Simulation summary

* AlRb3As2 (#72): hybrid DFT (HSE06) calculated minimum direct band gap 1.03 eV, calculated band gap with SOC 1.03 eV
* ordered Ag3AuSe1.5S0.5 (#5): DFT (r2SCAN) average net Bader charge per Ag atom 0.36 e, average net Bader charge per Au atom -0.07 e, average net Bader charge per Se atom -0.47 e, average net Bader charge per S atom -0.64 e